- gaseous AlMe(OH2), name: aqua(methyl)aluminium: ωB97X-D3(BJ) distance between Al and C 2.012 Å, distance between Al and O 2.209 Å, angle between the Al–C and Al–O bonds 85 degrees
- activated complex through which AlH(CH₃)₂ and Zn(C₂H₅)₂ exchange ligands in the gas phase to form AlH(C₂H₅)(CH₃) and Zn(C₂H₅)(CH₃), singlet path: ωB97X-D3(BJ) breaking Al–C bond length 2.05 Å, Mayer bond order for the Al-C bond being cleaved 0.76, breaking Zn–C bond length 2.13 Å, Mayer bond order for the Zn-C bond being cleaved 0.54, Al···C separation in the nascent bond 2.18 Å, Mayer bond order (MBO) of the Al–C bond being formed 0.50
- gaseous AlEtCl⁺, singlet, cation of: chloro(ethyl)aluminium: ωB97X-D3(BJ) aluminum–carbon distance (centre to ligand) 1.920 Å, distance between Al and Cl 2.011 Å, angle between the Al–C and Al–Cl bonds 178 degrees
- product complex of the gas-phase silylation Al(CH3CH(CH3)O)(CH3)2 + Si2H6 → Al(CH3CH(CH3)O)(SiH3)(CH3) + SiH3CH3, singlet: ωB97X-D3(BJ) scissile Al–C bond distance 3.66 Å, Mayer bond index of the Al-C bond that the reaction cleaves 0.00, internuclear distance R(Si-Si) of the bond that undergoes scission 4.49 Å, Mayer bond index of the scissile Si–Si bond 0.00, r(Al–Si) for the bond made in the reaction 2.44 Å, Al-Si Mayer bond order (bond formed by the reaction) 0.94
- reactant complex (RC) for Al(CH₃)₃ + HOSiH₂OSiH₂OH → Al(OSiH₂OSiH₂OH)(CH₃)₂ + CH₄ in the gas phase, singlet; path: proton relay through the neighboring OH; second reactant: a molecular model of a pair of neighbouring silanols; surface modeled: silica: ωB97X-D3(BJ) scissile Al–C bond distance 1.99 Å, Mayer bond index of the Al-C bond that the reaction cleaves 0.99, scissile H–O bond distance 0.97 Å, r(Al–O) for the bond made in the reaction 2.02 Å, Al-O Mayer bond order (bond formed by the reaction) 0.42, r(H–C) for the bond made in the reaction 2.29 Å
- transition state of the gas-phase ligand exchange Pt(MeCp)(CH3)3 + AlH3 → PtH(MeCp)(CH3)2 + AlH2(CH3), singlet path, step 2 of 2: ωB97X-D3(BJ) r(Al–C) for the bond made in the reaction 2.00 Å, Al-C Mayer bond order (bond formed by the reaction) 0.91
- gaseous AlMe(OSiMe3), name: methyl(trimethylsiloxo)aluminium: ωB97X-D3(BJ) aluminum–carbon distance (centre to ligand) 1.967 Å, distance between Al and O 1.692 Å, angle between the Al–C and Al–O bonds 116 degrees